Computed values

With r2SCAN+rVV10, we obtain for the (101̄0) facet of Ra1 Te1 (P6₃/mmc, no. 194) (remark: about 1.7 eV less on a face of like energy) a semilocal electron affinity of 3.02 eV and a semilocal ionisation energy of 5.32 eV.

Calculations on the (001) facet of Bi1 Sb1 Te3 (P2/m, no. 10) with r2SCAN+rVV10 yield a semilocal electron affinity of 4.43 eV and a semilocal ionisation energy of 4.75 eV.